Calculated properties

Within RPBE, a normal Ga-O bond in the near-interface region of HfO2 on GaN(0001) (0.0 Å into the GaN from interface 1, the Ga face, (0001), of GaN against HfO2, total charge 0, reaction: among the atoms of Ga-O + H2, a step that breaks O-Hf, O-Hf, Hf-O, Hf-O, Hf-H, Hf-O, O-Hf and H-H and forms O-H, O-Hf, Hf-O, O-Hf, Hf-O, Hf-O, Hf-H and Hf-O) (remark: one path at one site in one model; may include a change elsewhere in the stack; not checked against measurements) is found to have a reaction energy, ΔE of -0.02 eV.